Calculated properties

- gaseous Ir(SiH2Cl)(EtCp)Cl(CO): ωB97X-D3(BJ) dipole moment 5.74 D
- monoclinic ZrO2, space group P21/c, with Si on 3.12% and Ce on 3.12% of cation sites, zero stress, one Zr30SiCeO64 special quasirandom structure (SQS): HSE06 (remark: not checked against measurements) shortest edge of the pseudocubic cell 5.173 Å, middle edge of the pseudocubic cell 5.176 Å, longest edge of the pseudocubic cell 5.359 Å
- homobilayer of antiparallel GaSe-type AlSe in the AbbA BaaB configuration, stacking listed bottom to top, anions in uppercase: rev-vdW-DF2 with spin-orbit coupling (remark: not checked against measurements) valence band maximum relative to the vacuum above (at 0.21 of the way from Γ to K) -5.779 eV, share of the valence band maximum on layer 1 from the bottom 50 %, share of the valence band maximum on layer 2 from the bottom 50 %, conduction band minimum relative to the vacuum above (at M) -4.164 eV, share of the conduction band minimum on layer 1 from the bottom 50 %, share of the conduction band minimum on layer 2 from the bottom 50 %
- P21/c ZrO2 with 6.25% of the cations replaced by In, charge-balanced by O vacancies at 1.56% site concentration, coherent with the (111) plane of the polar phase at +2% biaxial strain, in its own most stable orientation, one SQS supercell (Zr30In2O63): HSE06 on r2SCAN+rVV10 geometries (remark: not checked against measurements) energy relative to the polar Pca21 film -11.7 meV per formula unit
- homogeneous gas reaction in which MoH2Cl2 and AlH3 swap ligands to yield MoH3Cl and AlH2Cl: CCSD(T)//ωB97X-D3(BJ) (remark: not checked against measurements) reaction enthalpy at 298 K -8.4 kJ/mol
- pristine TiN(100), band of the antisymmetric deformation of CH3 bonded to Si (6 modes per cell) at the reacting site after the step SiMe3Cl → SiMe3* + Cl*, cell area 1.2 nm²: PBEsol (remark: such values missed their lab check in r2SCAN+rVV10; the product may have lower forms) harmonic wavenumber (intensity-weighted mean) 1370 cm-1
- hydroxylated (-111) surface of monoclinic HfO2 with 2.3 terminal OH/nm² and 2.3 bridging OH/nm², band of the Hf-O stretch of OH bonded to Hf and Ru (one mode per cell) at the reacting site after the step O-H* + Ru(EtCp)(dmpd) → O-Ru(EtCp)* + Hdmpd (dmpd = 2,4-dimethylpentadienyl), cell area 1.3 nm²: r2SCAN+rVV10 (remark: the product may have lower forms) mean length of the stretching bonds 2.078 Å, Cartesian force constant between the bond's two atoms (along the bond) 10.3 eV/Å², share of the named motion in the band 44 %
- amorphous In-Ga-Zn-O (In:Ga:Zn = 2:3:1), O atom (of a hydroxyl; neighbours Ga at 1.91 Å (which has 5 O), In at 2.16 Å (6 O); H at 0.979 Å; 0.98 Å from the defect) at interstitial H (charge +1; as a hydroxyl; nearest metals Ga at 2.4 Å, Ga at 2.7 Å, In at 2.7 Å, Zn at 2.8 Å and Ga at 2.9 Å): r2SCAN with half a core hole (remark: such values missed their lab check; a learned potential made the glass) shift of the onset of the O K-edge absorption (relative to the same atom without the defect) 2.15 eV, shift of the centroid of the O K-edge absorption (relative to the same atom without the defect) 1.31 eV
- splitting of the silicon–nitrogen bond of SiF2-NH in the SiF2NH(SiH2NH)3 ring, a molecular model of silicon nitride, through H3O⁺-mediated acid hydrolysis in water, 1 M etchant, 3 more waters treated explicitly, associative channel: LC-ωPBE-D3(BJ)/SMD//B3LYP-D4 (remark: this method missed its lab check) Gibbs energy of the reactant complex relative to the separated reactants (25 °C) 31.2 kJ/mol, Gibbs energy of the first transition state relative to the separated reactants (Si-O forms, 25 °C) 53.7 kJ/mol, Gibbs energy of the first intermediate relative to the separated reactants (adduct, 25 °C) 15.9 kJ/mol, Gibbs energy of the second intermediate relative to the separated reactants (adduct, 25 °C) 7.1 kJ/mol, Gibbs energy of the third transition state relative to the separated reactants (Si-N breaks, 25 °C) 27.1 kJ/mol, Gibbs energy of the product complex relative to the separated reactants (25 °C) -49.1 kJ/mol
- gas-phase protolysis Ru(acac)2(CO)2 + CH3CH(CH3)OH → Ru(CH3CH(CH3)O)(acac)(CO)2 + Hacac, Hacac: acetylacetone (enol), acac: acetylacetonate: r2SCAN-D4//ωB97X-D3(BJ) (remark: the same calculation in ωB97M-V missed its lab check on transition metals' reaction enthalpies) reaction enthalpy at 298 K 125.8 kJ/mol
- cubic ordered Ga0.75Al0.25P in P-43m, F_{i}, ordered phase of the alloy: r²SCAN Bader charge of the F atom (defect charge +1) -0.91 e, Bader charge of the F atom (defect charge -1) -0.92 e
- substrate-free Hf0.5Zr0.5O2 film with a thickness of 8 cation layers, cut parallel to the (101) plane of the polar Pca21 crystal, c as the polar axis, Hf layers alternating with Zr layers, 37 Å² surface cell with 2 H2O added to each side and 1 H⁺ removed from the positive side and placed on the negative side: LDA on r2SCAN+rVV10 geometries (remark: not checked against measurements; the bare film is only metastable) energy change from the bare film (per cell, taking up H2O, negative if favorable) -8.851 eV